[LAK ΔSCF on r2SCAN geometries] amorphous InGaZnO4 (cooled at 3 K/ps), O atom (neighbours Ga at 1.96 Å (which has 5 O), In at 2.16 Å (5 O), In at 2.19 Å (6 O), In at 2.21 Å (4 O); 2.52 Å from the defect) at an O vacancy holding one H (charge +1; as H on metal; the missing O was bonded to 3 Ga; nearest metals Ga at 1.6 Å, Ga at 2.1 Å, Ga at 2.7 Å, Ga at 2.8 Å and In at 3.3 Å) (remark: not checked against measurements; a learned potential made the glass; includes a lasting rearrangement of the glass; without the cell's charged background, about 0.2 eV higher per unit of positive charge): O 1s chemical shift in binding energy, referenced to the average of all O sites in the defect-free film = -0.02 eV